Calculated properties

rhombohedral HgK$_2$Rb$_2$P$_2$ (R$\bar{3}$m, #166), S substituting for P (S$_{\mathrm{P}}$), 1 in 8 by RS-DDH => theoretical widest gap near the Fermi level 0.956 eV, largest spin moment on one atom 0.019 μB
Sc2MnNiO6 (P21/c), (010) surface, 8.0 Å film by r2SCAN meta-GGA (remark: not the ground state) => surface energy 1.74 J/m2
orthorhombic ZnMg$_2$Si (Amm2, #38) by WC (remark: doubtful: it includes the strain energy of another functional's geometry) => formation energy -0.06 eV/atom
B2 AlRu (Pm$\bar{3}$m, #221), Pd substituting for Ru (Pd$_{\mathrm{Ru}}$), 1 in 16 by SCAN+rVV10 (remark: doubtful: it includes the strain energy of another functional's geometry) => substitution energy -1.03 eV